Computed values

We ran r2SCAN meta-GGA on Cu self-diffusion along the Σ13 (320)[001] symmetric tilt grain boundary in fcc Cu (remark: this method missed its lab check) and found that its vacancy migration barrier along [001] (Cu vacancy) is 0.46 eV and its activation energy for Cu self-interstitial migration along [001] is 0.51 eV.